Calculated properties

Q: What does r2SCAN meta-GGA give for La2Pd4Ge3P (P-4m2)?
A: The enthalpy of formation is -0.91 eV/atom.